According to evGW@r2SCAN, Mg3HgS4 in P-43m has a theoretical direct band gap of 3.853 eV.
According to DD-PBE0, Li2Ga2Se3Te in C2 has a theoretical direct band gap of 3.102 eV.